[SG4] scheelite-type yttrium vanadate: calculated direct band gap = 2.734 eV [expt.: YVO4 (I41/amd): optical gap = 4.0 eV (approximate absorption edge)]
[PBEsol+D3(BJ)] B2BrI5 (Pm, no. 6), under 6 GPa: calculated direct band gap = 1.524 eV
[HSE06 hybrid DFT] LiNa2CuO2 (I4/mmm, no. 139): calculated direct band gap = 3.526 eV
[WC] InAlN2 (P3m1, no. 156), under 7.5 GPa: calculated direct band gap = 1.042 eV [expt.: Al0.5In0.5N (alloy, wurtzite, P63mc): optical gap = 2.56 eV (film, sputtered on sapphire, degenerate n-type 10^20-10^21 cm-3, Burstein-Moss shifted)]
[HSE06+D3] HfPtSSe3 (P3m1, no. 156), biaxially strained by +1.5% in the (0001) plane: calculated direct band gap = 1.584 eV, strain energy per atom = 5.354 meV per atom, average in-plane stress (tensile positive) = 2.485 GPa
[Hartree-Fock] InGa4Sb2As3 (R3m, no. 160): calculated direct band gap = 4.577 eV
[B3PW91] aluminium monoxycarbide (R-3m, no. 166), under 12 GPa: calculated direct band gap = 2.433 eV
[r2SCAN meta-GGA] ZnAlAsSe (R3m, no. 160), biaxially strained by -1.5% in the (0001) plane: calculated direct band gap = 2.029 eV